First-principles data

amorphous Al2O3 on an amorphous InGaZn4O7 substrate, added N atom (bonded to 2 Al at 1.84 to 2.32 Å and 3 Zn at 1.90 to 2.15 Å; 0.1 Å into the amorphous InGaZn4O7 from the interface) at an O vacancy with 2 N in place of 2 O beside it (charge 0; 0.7 Å into the amorphous Al2O3 from the interface) in a stack / HSE06 (remark: one small model of the interface; includes a wider rearrangement of the stack; atoms move off their sites) / intrinsic-atomic-orbital (IAO) charge of N (ground state) -1.48 e
Si2N2O on Si(001), N atom (bonded to 4 Si at 1.84 to 1.88 Å; 1.8 Å from the defect's centre; 2.9 Å into the amorphous Si2N2O from the interface) at a Si dangling bond (backed by two N and one O) (charge +1; 3.6 Å into the amorphous Si2N2O from the interface) in a stack / HSE06 (remark: one small model of the interface) / intrinsic-atomic-orbital (IAO) charge of N (ground state) -1.07 e